[r2SCAN+rVV10] Cs2PbCl6 in Fm-3m: rms displacement along one axis at 0 K (Cs) = 0.051 Å, rms displacement along one axis at 0 K (Pb) = 0.038 Å, rms displacement along one axis at 0 K (Cl) = 0.065 Å
[r2SCAN+rVV10] alpha-MnTe in P63/mmc: rms displacement along one axis at 0 K (Mn) = 0.054 Å, rms displacement along one axis at 0 K (Te) = 0.039 Å
[r²SCAN] B-niobia in C2/c: rms displacement along one axis at 0 K (Nb) = 0.033 Å, rms displacement along one axis at 0 K (O) = 0.056 Å
[r2SCAN+rVV10] RhSbSe₄ in C2/m: rms displacement along one axis at 0 K (Rh) = 0.033 Å, rms displacement along one axis at 0 K (Sb) = 0.036 Å, rms displacement along one axis at 0 K (Se) = 0.040 Å